Computed values

When Mg on Ga's site next to interstitial Be in wurtzite GaN (P63mc) (charge +1, Cs symmetry, local vibrational mode: the 7th highest of 8, mostly of atoms other than the defect's Be, in a phonon gap) is calculated with r2SCAN meta-GGA, the squared amplitude of the normalized mass-weighted eigenvector on a N atom close to the defect is 0.05 and the proportion of the vibrational mode's kinetic energy localised on the beryllium of the defect is 0.02.

When the (Si_In + V_P) complex in InP (charge 0, Cs symmetry, local vibrational mode: the 6th highest of 6, in a phonon gap) is calculated with r2SCAN meta-GGA, the proportion of the vibrational mode's kinetic energy localised on the silicon of the defect is 0.29, the fraction of the mode's kinetic energy on a P atom 2.36 Å from the defect's Si atom (larger fraction of 2 such atoms) is 0.10, the mode KE fraction on one P at 2.36 Å from defect Si (lower of 2 values) is 0.10, the normalized kinetic energy distribution (KED) weight of the In atom contributing most to the mode out of 3 nearby is 0.07, the fraction of the mode's kinetic energy on a nearby In atom (2nd largest contribution among 3 such atoms) is 0.07 and the mode kinetic energy fraction on the 3rd-largest contributor of 3 nearby In atoms is 0.06.

We ran r2SCAN meta-GGA on the (Mg_Ga + O_As) complex in GaAs (charge 0, Cs symmetry, local vibrational mode: the highest of 4, shared by the defect's Mg and O) and found that its proportion of the vibrational mode's kinetic energy localised on the oxygen of the defect is 0.78, its proportion of the vibrational mode's kinetic energy localised on the magnesium of the defect is 0.20 and its angle between ⟨111⟩ and the displacement of the defect O atom is 21 deg.